Computed values

Within r2SCAN+rVV10, EtSH adsorbed on bare monoclinic HfO2(001) (non-dissociative adsorption, θ = 0.95 nm⁻²) (remark: the surface is metastable, as it has a lower form; at best metastable, as a reacted form is lower in r2SCAN+rVV10) is found to have a shortest bond from adsorbate S to surface Hf of 2.72 Å, a shortest hydrogen bond (S-H···O, from the adsorbate's H to the acceptor) of 1.98 Å and a largest change in S-H bond length on adsorption of 0.024 Å.